{"formula": "trigonal MnTi6C3O6", "sg": "P-31m", "xc": "DFT (r2SCAN)", "remark": "the magnetic order is undecided", "magnetic moment per atom [μB per atom]": 0.00}
{"formula": "monoclinic KSi3P2", "sg": "C2/m", "xc": "r2SCAN+rVV10", "magnetic moment per atom [μB per atom]": 0.00}
{"formula": "Gd3NTe3", "sg": "Pnma", "xc": "DFT (r2SCAN)", "remark": "the magnetic order is undecided", "magnetic moment per atom [μB per atom]": 1.00}
{"formula": "CoO2", "sg": "P42/mnm", "xc": "DFT (r2SCAN)", "magnetic moment per atom [μB per atom]": 0.33}
{"formula": "tetragonal cadmium zinc selenide CdZn3Se4", "sg": "I-42m", "xc": "r2SCAN+rVV10", "magnetic moment per atom [μB per atom]": 0.00}
{"formula": "LiZnBe2AlS5", "sg": "Cmc21", "xc": "r2SCAN+rVV10", "magnetic moment per atom [μB per atom]": 0.00}
{"formula": "trigonal Ba3Ga3Ge2TaO14", "sg": "P321", "xc": "DFT (r2SCAN)", "magnetic moment per atom [μB per atom]": 0.00}
{"formula": "tetragonal ScCuAl2 intermetallic", "sg": "P4/mmm", "xc": "DFT (r2SCAN)", "magnetic moment per atom [μB per atom]": 0.00}
{"formula": "monoclinic lanthanum actinium vanadium nitride LaAc2V2N6", "sg": "C2/m", "xc": "DFT (r2SCAN)", "magnetic moment per atom [μB per atom]": 0.00}
{"formula": "monoclinic sodium tantalum oxide Na6Ta4O13", "sg": "P2_1", "xc": "hybrid DFT (HSE06)", "magnetic moment per atom [μB per atom]": 0.00}
{"formula": "orthorhombic copper tungsten oxide Cu2WO4", "sg": "Cmc2_1", "xc": "DFT (r2SCAN)", "magnetic moment per atom [μB per atom]": 0.00}
{"formula": "tetragonal tantalum selenide Ta5Se2", "sg": "I4/mmm", "xc": "optB86b-vdW", "magnetic moment per atom [μB per atom]": 0.00}
{"formula": "Ta7Nb2Au4C6", "sg": "P2/m", "xc": "DFT (r2SCAN)", "magnetic moment per atom [μB per atom]": 0.00}
{"formula": "TiWO4", "sg": "P2/c", "xc": "r2SCAN+U", "magnetic moment per atom [μB per atom]": 0.00}
{"formula": "trigonal ZnPtTeO6", "sg": "P312", "xc": "DFT (r2SCAN)", "magnetic moment per atom [μB per atom]": 0.00}
{"formula": "triclinic silver tin fluoride AgSnF6", "sg": "P-1", "xc": "DFT (r2SCAN)", "magnetic moment per atom [μB per atom]": 0.00}